reaction Mo(CH2CHCH2)Cp(CO)2* → Mo(CH2CHCH2)Cp(CO)* + CO* on Mo(110) precovered with 2.9 CH2CHCH2 per nm², 1.75 nm² cell / r2SCAN+rVV10//rev-vdW-DF2 (remark: the same calculation in rev-vdW-DF2 missed its lab check on clean surfaces' barriers; the layer rearranges into a higher form than its reference, and a lower one may exist; the search may have missed a lower arrangement of the layer; only an estimate, as no saddle converged) / transition-state energy relative to the gas-phase reactant: -2.39 eV / ETS(covered) − ETS(clean), both relative to the gas phase: 2.93 eV